MgCa<sub>2</sub>O<sub>3</sub> [Immm, no. 71], (100) face, 9.7 Å film
functional: HSE03
electron affinity: 1.46 eV

GaIn<sub>4</sub>PSb<sub>4</sub> [Cm, no. 8], (010) face, 4.5 Å film
functional: DFT (r2SCAN)
electron affinity: 3.69 eV

ordered GaSe<sub>0.5</sub>S<sub>0.5</sub> [R3m, no. 160], atomically thin sheet, 1 layer
functional: rev-vdW-DF2
remark: doubtful
electron affinity: 3.98 eV

Al<sub>4</sub>PAs<sub>2</sub>Sb [I-42m, no. 121], (100) face, 5.7 Å film
functional: DFT-PBEsol
electron affinity: 4.92 eV

HfSeH<sub>2</sub> [R-3m, no. 166], atomically thin sheet, 1 layer
functional: DFT-PBEsol
electron affinity: 4.66 eV

GaAlCl4 [P21/c], (001) surface, 9.4 Å film
functional: hybrid DFT (HSE06)
electron affinity: 2.25 eV

CdAg<sub>2</sub>SiS<sub>4</sub> [I-42m, no. 121], (100) face, 11.0 Å film
functional: hybrid DFT (HSE06)
electron affinity: 4.71 eV

Zn<sub>4</sub>MgS<sub>3</sub>Te<sub>2</sub> [R3m, no. 160], (11-20) face, 6.0 Å film
functional: DFT (r2SCAN)
electron affinity: 3.22 eV

Pb₃SSeTe [C2/m], (100)-oriented surface, film thickness 13.0 Å
functional: DFT-PBEsol
electron affinity: 3.93 eV

BiAgSF<sub>2</sub> [Cmcm, no. 63], (100) face, 7.6 Å film
functional: hybrid DFT (HSE06)
electron affinity: 2.98 eV

AlLiO<sub>2</sub> [I4<sub>1</sub>/amd, no. 141], (110) face, 8.2 Å film
functional: PBEsol+D3(BJ)
electron affinity: 1.95 eV

WCaBa<sub>2</sub>O<sub>6</sub> [C2/m, no. 12], (010) face, 5.9 Å film
functional: DFT-PBEsol
electron affinity: 2.16 eV

Lu2Te3 [Fddd], (001) surface, 18.9 Å film
functional: HISS+SOC
electron affinity: 3.85 eV

AlIn<sub>3</sub>N<sub>3</sub>P [Cm, no. 8], (010) face, 10.7 Å film
functional: HSEsol
electron affinity: 4.03 eV

P<sub>2</sub>WO<sub>8</sub> [P-3m1, no. 164], atomically thin sheet, 2 layers
functional: DFT-PBEsol
electron affinity: 8.08 eV

ordered Cd<sub>0.2</sub>Zn<sub>0.8</sub>Te [Cm, no. 8], (010) face, 4.3 Å film
functional: r2SCAN+D4
electron affinity: 2.87 eV

SnZnBa<sub>2</sub> [P2<sub>1</sub>/m, no. 11], (010) face, 14.4 Å film
functional: DFT (r2SCAN)
electron affinity: 2.48 eV

Ga4BP5 [R3m], (11-20) surface, 7.4 Å film
functional: DFT (LDA)
electron affinity: 4.46 eV

ordered Mg<sub>0.5</sub>Cd<sub>0.5</sub>S [R3m, no. 160], (11-20) face, 6.1 Å film
functional: HISS
electron affinity: 3.19 eV

Bi<sub>2</sub>AcLi<sub>2</sub>K [P-3m1, no. 164], (11-20) face, 9.8 Å film
functional: hybrid DFT (HSE06)
electron affinity: 2.58 eV

ZnBeS<sub>2</sub> [Cm, no. 8], (11-20) face, 5.4 Å film
functional: WC
electron affinity: 3.58 eV

MgBi2O6 [P42/mnm], (001) surface, 14.7 Å film
functional: LAK
electron affinity: 6.26 eV

HfBaSe<sub>3</sub> [Cmcm, no. 63], (001) face, 10.4 Å film
functional: DFT (r2SCAN)
electron affinity: 3.35 eV

K<sub>2</sub>HOBr [P2<sub>1</sub>/m, no. 11], (100) face, 19.0 Å film
functional: DFT (LDA)
electron affinity: 1.53 eV

HfCu<sub>2</sub>S<sub>2</sub>Se [C2/m, no. 12], (100) face, 9.2 Å film
functional: r2SCAN+SOC
electron affinity: 3.56 eV

Sn<sub>3</sub>Zr<sub>2</sub>Se<sub>10</sub> [C2/m, no. 12], atomically thin sheet, 1 layer
functional: r2SCAN+D3(BJ)
electron affinity: 5.28 eV

FrNbF6 [R-3], (11-20) surface, 8.1 Å film
functional: HSEsol
electron affinity: 3.57 eV

CdPb<sub>2</sub>S<sub>3</sub> [Cmcm, no. 63], (001) face, 11.7 Å film
functional: hybrid DFT (HSE06)
electron affinity: 3.01 eV

CuSr<sub>2</sub>Ge<sub>2</sub>O<sub>7</sub> [P-42<sub>1</sub>m, no. 113], (100) face, 12.4 Å film
functional: DFT (r2SCAN)
electron affinity: 3.72 eV

Hg<sub>3</sub>CdMgS<sub>5</sub> [R3m, no. 160], (11-20) face, 6.2 Å film
functional: HSEsol
electron affinity: 4.10 eV

Rb<sub>2</sub>SiH<sub>5</sub>F [I4mm, no. 107], (100) face, 11.4 Å film
functional: HSEsol
electron affinity: 1.38 eV

Pt<sub>2</sub>VSSe<sub>5</sub>, atomically thin sheet
functional: HISS
remark: doubtful
electron affinity: 4.80 eV